Computed values

formula; space group; method; energy of formation [eV per atom]; measured
orthorhombic Al4NP2As; Pmm2; r²SCAN; -0.7; -
Sc4SSeTe4; Pm; BEEF-vdW; -1.4; -
rhombohedral AuK2H; R-3m; GGA-PBEsol; -0.1; -
AgInSe2; R-3m; r²SCAN; -0.5; AgInSe2 (I-42d): formation enthalpy = -241.8 kJ/mol